Computed values

Q: What does rVV10 give for Ge₂SnTe₃ (P3m1)?
A: The computed smallest direct gap is 0.686 eV.